Simulation summary

r²SCAN gives YScO3 (Ibca) a net magnetic moment μ of 0.00 μB per atom.

r²SCAN gives Nb3Ge5 (C2/c) a net magnetic moment μ of 0.00 μB per atom.

r²SCAN+U gives MgZn2FeSn2O8 (P222_1) a net magnetic moment μ of 0.00 μB per atom.

r²SCAN gives CoZnB (Cmcm) a net magnetic moment μ of 0.00 μB per atom.

r²SCAN predicts that chalcopyrite AgInS2 (I-42d) has a net magnetic moment μ of 0.00 μB per atom.

r²SCAN+U predicts that Fe2TiO4 (P2/c) has a net magnetic moment μ of 0.00 μB per atom. Experimentally, Fe2TiO4 (ulvöspinel, Fd-3m) has a saturation moment per atom of 0.029 μB (in a saturating field, approximate; weak net moment of a nominal antiferromagnet).

r²SCAN gives PtTi2O6 (P2/m) a net magnetic moment μ of 0.00 μB per atom.

r²SCAN+rVV10 gives Hg3BeS4 (P3_1) a net magnetic moment μ of 0.00 μB per atom.

r²SCAN+D4 gives As2Te3 (R-3c) a net magnetic moment μ of 0.00 μB per atom.

r²SCAN+rVV10 gives LuMgTiH7 (C222_1) a net magnetic moment μ of 0.00 μB per atom.

r²SCAN predicts that ZrTi2N4 (P4_122) has a net magnetic moment μ of 0.00 μB per atom.

r²SCAN gives HfNi3 (P6_3/mmc) a net magnetic moment μ of 0.00 μB per atom.

r²SCAN predicts that Na4CdOF4 (P4/nmm) has a net magnetic moment μ of 0.00 μB per atom.

r²SCAN+U predicts that NaLaFeTcO6 (P2_1/m) has a net magnetic moment μ of 0.04 μB per atom.

r²SCAN gives Mo4Co4Si7 (I4/mmm) a net magnetic moment μ of 0.00 μB per atom.

r²SCAN predicts that antiperovskite Mn3HgN (Pm-3m) has a net magnetic moment μ of 0.73 μB per atom.

r²SCAN+rVV10 gives CuPtMo2S6 (C2/m) (remark: the magnetic order is undecided) a net magnetic moment μ of 0.00 μB per atom.

r²SCAN+U predicts that LiMgNiFeO4 (I-4m2) has a net magnetic moment μ of 0.00 μB per atom.

r²SCAN+rVV10 predicts that ScSbF6 (Imm2) has a net magnetic moment μ of 0.00 μB per atom.

r²SCAN gives Sr3SnO4 (I-43m) a net magnetic moment μ of 0.00 μB per atom.

r²SCAN gives AlSi3N5 (Pm) a net magnetic moment μ of 0.00 μB per atom.

r²SCAN predicts that ScF3 (Pm-3m) has a net magnetic moment μ of 0.00 μB per atom.

r²SCAN+rVV10 predicts that AuSbTe3 (P-3m1) has a net magnetic moment μ of 0.00 μB per atom.

r²SCAN predicts that Cs2C2 (P-62m) has a net magnetic moment μ of 0.00 μB per atom.